Calculated properties

Q: What does LAK on r2SCAN geometries give for a Ga atom (neighbours O at 1.81, 1.81 and 1.88 Å; nearest metal Zn at 2.54 Å; 3.49 Å from the defect) at an O vacancy holding one H (charge 0; as H on metal; the missing O was bonded to 1 In and 2 Zn; nearest metals Zn at 1.9 Å, In at 2.4 Å, Zn at 2.9 Å, Ga at 3.1 Å and Ga at 3.4 Å) in low-density amorphous structure of InGaZnO4 at 5.24 grams per cubic centimetre (remark: a learned potential made the glass; the structure isn't a minimum in HSE06; this form is never the stable one in HSE06)?
A: The atomic s spin population ρ_s in the PAW sphere is 0.047 electrons, the on-site p spin magnetisation within the PAW radius is 0.099 electrons and the d component of the site-projected spin magnetisation (PAW sphere) is 0.018 electrons.